Computed values

r2SCAN meta-GGA gives FePd3Pt12 (P4/mmm) a DOS at EF with SOC of 1.27 per eV per atom. r2SCAN meta-GGA predicts that Zr3Ir5 (Cmmm) has a DOS at EF with SOC of 0.43 per eV per atom and an atomization energy per atom with SOC of 6.93 eV/atom. r2SCAN meta-GGA gives TaPt8Zn2 (C2/m) a DOS at EF with SOC of 0.66 per eV per atom and an atomization energy per atom with SOC of 5.18 eV/atom. r²SCAN+rVV10 predicts that Tl3Ag2PaSe6 (C2/m) has a DOS at EF with SOC of 0.46 per eV per atom. r2SCAN meta-GGA predicts that CuAu4Zn7 (P-1) has a DOS at EF with SOC of 0.22 per eV per atom. r2SCAN meta-GGA gives Nb3WMo (C2/m) a DOS at EF with SOC of 0.73 per eV per atom. r2SCAN meta-GGA predicts that Gd2AuAl6Si4 (R-3m) has a DOS at EF with SOC of 0.25 per eV per atom. r2SCAN meta-GGA predicts that Ba6Au2Al (Immm) has a DOS at EF with SOC of 0.79 per eV per atom. r2SCAN meta-GGA gives Pt3Au2Ga2 (R-3m) a DOS at EF with SOC of 0.43 per eV per atom. r2SCAN meta-GGA gives Au5Al (C2/m) a DOS at EF with SOC of 0.28 per eV per atom. r²SCAN+rVV10 predicts that PdGe3Te4 (Imm2) has a DOS at EF with SOC of 0.28 per eV per atom. r2SCAN meta-GGA gives AuGaAl (P4/nmm) a DOS at EF with SOC of 0.30 per eV per atom. r2SCAN meta-GGA predicts that La5Sn3 (I4/mcm) has a DOS at EF with SOC of 0.84 per eV per atom. r2SCAN meta-GGA gives Ti4TaNb2 (P-1) a DOS at EF with SOC of 1.42 per eV per atom and an atomization energy per atom with SOC of 5.49 eV/atom. r2SCAN meta-GGA gives KIr2GeP (I4mm) a DOS at EF with SOC of 0.24 per eV per atom. r2SCAN meta-GGA predicts that Fe6CoIr (Cmmm) has a DOS at EF with SOC of 0.32 per eV per atom and an atomization energy per atom with SOC of 4.98 eV/atom.